interstitial C at the asymmetric 52.2° grain boundary (3 -4 0)/(2 -11 10) (Σ75) in CsCl-type RuAl, site ranked 40 of 125 from the most stable by a learned potential, 0.75 solute atoms per nm²; r²SCAN (remark: not checked against measurements; the solute changed the boundary's structure); segregation energy relative to the most stable site in bulk RuAl (negative if bound): -0.22 eV